Computed values

[r²SCAN] AlScGa2In2N6 (P1) (remark: doubtful: it includes the strain energy of another functional's geometry): enthalpy of mixing ΔH_mix from the P21 end members InGaAlN3 and InGaScN3 = 13.45 meV/atom